Computed values

Q: What does r2SCAN+rVV10 give for initially bare Si0.5Ge0.5(100), with buckled dimers (p(2×2)), after adsorbing 1.6 HCl per nm² (in-plane supercell area: 1.23 nm2) (remark: one random arrangement of the alloy)?
A: The mean QTAIM (Bader) atomic charge in the starting surface, surface Ge subsequently bonded to 1 added H is -0.03 e, the post-modification mean Bader charge of surface Ge bound to 1 added H is 0.11 e, the average initial length of the Ge–Si back bonds left unbroken by the modification, for surface Ge atoms that bond to 1 added H is 2.468 Å and the d_bb(Ge–Si), mean over intact back bonds, after modification, surface Ge bonded to 1 added H is 2.419 Å.

Task: estimate the r2SCAN+rVV10 result for Cl-adsorbed Ag(111) (θ = 20.8 Cl/nm², initially adsorbate-free surface) (in-plane supercell area: 0.86 nm2) (remark: a rebuilt layer, which a real surface needn't reach).
Answer: initial mean Bader charge on lifted surface Ag with 3 bonds to added Cl -0.02 e, mean q_Bader(Ag) after modification, lifted surface Ag bonded to 3 added Cl atoms 0.45 e, pre-modification mean bond distance of intact back bonds to Ag for lifted surface Ag coordinated by 3 added Cl 2.882 Å and average length of the intact Ag–Ag back bonds after surface modification, for a lifted surface Ag bonded to 3 added Cl 2.914 Å

Task: estimate the r2SCAN+rVV10 result for initially bare Mo(110), after adsorbing 21.5 F per nm² (0.84 nm² cell) (remark: a rebuilt layer, which a real surface needn't reach).
Answer: initial mean Bader charge on lifted surface Mo with 6 bonds to added F -0.07 e and mean q_Bader(Mo) after modification, lifted surface Mo bonded to 6 added F atoms 3.02 e

Q: What does r2SCAN+rVV10 give for a rearranged NH₂- and NH-terminated amorphous Si₃N₄ surface in which 3.4 NH₂ groups per nm² have been replaced by fluorine (in-plane supercell area: 1.16 nm2) (remark: one patch of a glass that a learned potential made)?
A: The mean QTAIM (Bader) atomic charge in the starting surface, surface Si subsequently bonded to 1 added F is 3.19 e, the post-modification mean Bader charge of surface Si bound to 1 added F is 3.24 e, the average initial length of the Si–N back bonds left unbroken by the modification, for surface Si atoms that bond to 1 added F is 1.758 Å and the d_bb(Si–N), mean over intact back bonds, after modification, surface Si bonded to 1 added F is 1.744 Å.

Task: estimate the r2SCAN+rVV10 result for S-adsorbed Ni(111) (θ = 6.4 S/nm², initially adsorbate-free surface) (in-plane supercell area: 0.62 nm2) (remark: its electronic state is in doubt).
Answer: mean QTAIM (Bader) atomic charge in the starting surface, surface Ni subsequently bonded to 1 added S -0.04 e, post-modification mean Bader charge of surface Ni bound to 1 added S 0.15 e, d_bb(Ni–Ni), mean over intact back bonds, before modification, surface Ni bonded to 1 added S 2.446 Å and mean interatomic distance along intact Ni–Ni back bonds in the modified surface, for surface Ni binding 1 added S 2.453 Å

Task: estimate the r2SCAN+rVV10 result for amorphous Al₂O₃ with OH (rearranged, 1.8 HCl adsorbed per nm²) (in-plane supercell area: 1.11 nm2) (remark: a rebuilt layer, which a real surface needn't reach; one patch of a glass that a learned potential made).
Answer: mean QTAIM (Bader) atomic charge in the starting surface, surface O subsequently bonded to 1 added H -1.71 e, post-modification mean Bader charge of surface O bound to 1 added H -1.50 e, average initial length of the O–Al back bonds left unbroken by the modification, for surface O atoms that bond to 1 added H 1.918 Å and d_bb(O–Al), mean over intact back bonds, after modification, surface O bonded to 1 added H 1.869 Å

Task: estimate the r2SCAN+rVV10 result for pristine MgO(100) after adsorption of 5.7 HBr/nm² (in-plane supercell area: 1.41 nm2) (remark: a rebuilt layer, which a real surface needn't reach).
Answer: mean QTAIM (Bader) atomic charge in the starting surface, surface O subsequently bonded to 1 added H -1.74 e, post-modification mean Bader charge of surface O bound to 1 added H -1.54 e, average initial length of the O–Mg back bonds left unbroken by the modification, for surface O atoms that bond to 1 added H 2.104 Å and d_bb(O–Mg), mean over intact back bonds, after modification, surface O bonded to 1 added H 2.123 Å

Q: What does r2SCAN+rVV10 give for 4H-SiC(0001), with one H on each top Si atom, after adsorbing 2.0 HF per nm² (in-plane supercell area: 0.98 nm2) (remark: a rebuilt layer, which a real surface needn't reach; on the hexagonally stacked one of this polytype's two terraces)?
A: The mean QTAIM (Bader) atomic charge in the starting surface, surface Si subsequently bonded to 1 added F is 2.87 e, the post-modification mean Bader charge of surface Si bound to 1 added F is 3.06 e, the average initial length of the Si–C back bonds left unbroken by the modification, for surface Si atoms that bond to 1 added F is 1.879 Å and the d_bb(Si–C), mean over intact back bonds, after modification, surface Si bonded to 1 added F is 1.850 Å.

Q: What does r2SCAN+rVV10 give for OH-covered amorphous HfO₂ (6.7 nm⁻²) at a HCl coverage of 3.3 nm⁻² (in-plane supercell area: 1.20 nm2) (remark: a rebuilt layer, which a real surface needn't reach; one patch of a glass that a learned potential made)?
A: The mean QTAIM (Bader) atomic charge in the starting surface, surface Hf subsequently bonded to 1 added Cl is 2.72 e, the post-modification mean Bader charge of surface Hf bound to 1 added Cl is 2.71 e, the average initial length of the Hf–O back bonds left unbroken by the modification, for surface Hf atoms that bond to 1 added Cl is 2.138 Å and the d_bb(Hf–O), mean over intact back bonds, after modification, surface Hf bonded to 1 added Cl is 2.152 Å.

Q: What does r2SCAN+rVV10 give for initially bare Cu(110), after adsorbing 1.4 O per nm² (0.72 nm² cell)?
A: The mean QTAIM (Bader) atomic charge in the starting surface, surface Cu subsequently bonded to 1 added O is -0.01 e, the post-modification mean Bader charge of surface Cu bound to 1 added O is 0.28 e, the d_bb(Cu–Cu), mean over intact back bonds, before modification, surface Cu bonded to 1 added O is 2.490 Å and the mean interatomic distance along intact Cu–Cu back bonds in the modified surface, for surface Cu binding 1 added O is 2.535 Å.

Task: estimate the r2SCAN+rVV10 result for initially bare TiN(100), after adsorbing 11.2 F per nm² (0.71 nm² cell) (remark: the slab may be too thin).
Answer: mean QTAIM (Bader) atomic charge in the starting surface, surface Ti subsequently bonded to 1 added F 1.84 e, post-modification mean Bader charge of surface Ti bound to 1 added F 2.10 e, average initial length of the Ti–N back bonds left unbroken by the modification, for surface Ti atoms that bond to 1 added F 2.092 Å and d_bb(Ti–N), mean over intact back bonds, after modification, surface Ti bonded to 1 added F 2.169 Å

Q: What does r2SCAN+rVV10 give for bixbyite-type In₂O₃(111) prefluorinated with 3.4 F/nm² in bridge sites, after uptake of 1.1 HF/nm² (in-plane supercell area: 1.78 nm2) (remark: a rebuilt layer, which a real surface needn't reach)?
A: The mean QTAIM (Bader) atomic charge in the starting surface, surface In subsequently bonded to 1 added F is 1.93 e, the post-modification mean Bader charge of surface In bound to 1 added F is 2.00 e, the mean back-bond length before the modification step for surface indium that takes up 1 added F (only bonds to fluorine and oxygen that remain intact) is 2.209 Å and the mean back-bond length after the modification step for surface indium bearing 1 added F (intact bonds to fluorine and oxygen only) is 2.184 Å.